Formula	Symmetry	Case	Method	Remark	Result
amorphous oxide of Ga and Zn in the atomic ratio 2:1	-	Zn atom (neighbours O at 1.87, 1.95, 1.97 and 2.04 Å; nearest metal Ga at 2.95 Å; 4.42 Å from the defect) at an O vacancy holding one H (charge 0; as H on metal; the missing O was bonded to 3 Ga; nearest metals Ga at 1.7 Å, Ga at 2.0 Å, Ga at 2.0 Å, Zn at 3.5 Å and Ga at 3.5 Å)	r2SCAN	a learned potential made the glass; this form is never the stable one in HSE06	N$_s$↑ − N$_s$↓ in the atom's PAW sphere 0.004 electrons; p spin population ρ$_p$ inside the atom's PAW sphere 0.003 electrons; d-projected spin population within the atomic PAW sphere 0.001 electrons
diamond cubic Si	Fd-3m	Al on Si's site next to interstitial C, net spin 0 μB at charge +1 and 1 μB at charge 0, in a metastable form at charge 0	DD-r2SCAN	it has rearranged away from the named sites; the same atoms are lower as another defect; from an extrapolated curve; such barriers missed their lab check, and real ones can be far lower	classical thermal barrier for electron capture from the 1D configuration-coordinate model, starting charge state +1 1.64 eV
am-In$_2$O$_3$	-	O atom (bonded to 4 In; 3.68 Å from the defect) at interstitial H (charge +1; as a hydroxyl; nearest metals In at 2.4 Å, In at 2.6 Å, In at 2.7 Å, In at 2.9 Å and In at 3.0 Å)	LAK on r2SCAN geometries	such values missed their lab check; a learned potential made the glass	C_Q(¹⁷O) -3.20 MHz
aqueous conversion of [Zr(C3H4O3)(H2O)6]²⁺ (square antiprismatic, singlet, ligand bound by 1 alcohol O and 1 carboxyl O) to [Zr(C3H5O3)(OH)(H2O)4]²⁺ (pentagonal bipyramidal, singlet, ligand bound by 1 alcohol OH and 1 carboxyl O, protonated at coordinated alcohol O)	-	balanced by liquid water; ligand, in any protonation state: L-lactate	LC-ωPBE-D3(BJ)/SMD//B3LYP-D4 with no outer waters	not checked against measurements	standard free energy change ΔG° at 25 °C -8.3 kJ/mol